DFT results

| Formula | Space group | System | Theory | High-frequency dielectric constant used as input to AMSET |
|---|---|---|---|---|
| CaCo$_{4}$Sn$_{2}$Sb$_{10}$ | P1, triclinic | temperature: 300, bands: hse06, carriers: electrons, doping: 19 | perturbation theory (r2SCAN) | 32.0 |
| LiAuGa$_{2}$Te$_{4}$ | I$\bar{4}$, tetragonal | - | perturbation theory (r2SCAN) | 9.6 |
| Ag2PdO3 | R32 | temperature: 900, bands: hse06, carriers: electrons, doping: 19 | perturbation theory (r2SCAN) | 12.8 |
| alpha′-Ga$_{2}$S$_{3}$ | Cc, monoclinic | temperature: 300, bands: hse06, carriers: electrons, doping: 19 | perturbation theory (r2SCAN) | 5.5 |
| WOBr$_{4}$ | I4, tetragonal | temperature: 600, bands: hse06, carriers: holes, doping: 19 | perturbation theory (r2SCAN) | 5.1 |
| CuZn2Au3Si2Te8 | P2 | - | perturbation theory (r2SCAN) | 6.0 |
| α-TiNBr | - | temperature: 300, bands: hse06, carriers: electrons, doping: 19 | perturbation theory (r2SCAN) | 7.8 |
| Se$_{5}$S | C2, monoclinic | temperature: 600, bands: hse06, carriers: holes, doping: 19 | perturbation theory (r2SCAN) | 7.3 |
| BaCa3Se4 | R-3m | temperature: 300, bands: hse06, carriers: holes, doping: 19 | perturbation theory (r2SCAN) | 5.1 |
| Sb$_{2}$Se$_{3}$ | P2$_{1}$/m, monoclinic | temperature: 600, bands: hse06, carriers: electrons, doping: 19 | perturbation theory (r2SCAN) | 18.5 |
| AgScTe$_{2}$ | P3m1, trigonal | temperature: 900, bands: hse06, carriers: electrons, doping: 19 | perturbation theory (r2SCAN) | 10.7 |
| SrPt2As2 | Pbcn | temperature: 600, bands: hse06, carriers: electrons, doping: 19 | perturbation theory (r2SCAN) | 15.4 |
| Na6LaBi3 | R-3m | temperature: 900, bands: hse06, carriers: electrons, doping: 19 | perturbation theory (r2SCAN) | 11.7 |
| CaPbSe$_{2}$ | P4/mmm, tetragonal | - | perturbation theory (r2SCAN) | 10.8 |
| galena (PbS) | Fm$\bar{3}$m, cubic | temperature: 300, bands: hse06, carriers: holes, doping: 19 | perturbation theory (r2SCAN) | 14.4 |
| CuAu$_{2}$TaTe$_{4}$ | P$\bar{4}$2m, tetragonal | temperature: 600, bands: hse06, carriers: holes, doping: 19 | perturbation theory (r2SCAN) | 9.0 |